We ran HSEsol on the (110) face of Mo-Rh-Zn compound Mo₄Rh₅Zn [P4/mmm, tetragonal] (3.9 Å thick) and found that its E_vac − E_F is 4.58 eV.
When the (001) face of tantalum vanadium silicide TaVSi [Pnma, orthorhombic] (15.7 Å thick) is calculated with DFT (LDA), the E_vac − E_F is 4.35 eV.
We ran DFT (LDA) on the (110) face of V-W-Rh compound V₂WRh [P4/mmm, tetragonal] (4.3 Å thick) and found that its E_vac − E_F is 4.51 eV.
When the (110) face of Mg-Rh-In compound MgRh₂In [Fm-3m, cubic] (8.9 Å thick) is calculated with vdW-DF3-opt1, the E_vac − E_F is 4.55 eV.
When the (100) surface of ScMnSi [P4/nmm] (9.4 Å film) is calculated with hybrid DFT (HSE06) (remark: doubtful), the E_vac − E_F is 3.71 eV.
When a (010) film of AuAsTe (slab thickness of about 8 Å, indexed in the ordered cell, As atoms nearest the surface replaced with Sb) is calculated with hybrid DFT (HSE06), the E_vac − E_F is 4.50 eV.
When a sheet of Hf₂VS₄Te₂ is calculated with DFT-PBEsol, the E_vac − E_F is 5.28 eV.
When the (100) face of Sm-Ni-Sn compound SmNi₄Sn₂ [I4/mcm, tetragonal] (7.6 Å thick) is calculated with DFT-PBEsol, the E_vac − E_F is 4.52 eV.
We ran DFT-PBEsol on the (10-10) face of palladium telluride Pd₂Te₃ [P-3m1, trigonal] (3.5 Å thick) and found that its E_vac − E_F is 4.51 eV.
When the (11-20) face of tungsten diboride [R-3m, rhombohedral] (4.5 Å thick) is calculated with DFT (r2SCAN), the E_vac − E_F is 5.02 eV.
We ran DFT-PBEsol on the (10-10) surface of BaCu4As2 [R-3m] (6.0 Å film) and found that its E_vac − E_F is 3.32 eV.
When Zr substituting for Ti in a sheet of TiS2 (1 in 12) is calculated with DFT-PBEsol, the E_vac − E_F is 5.74 eV.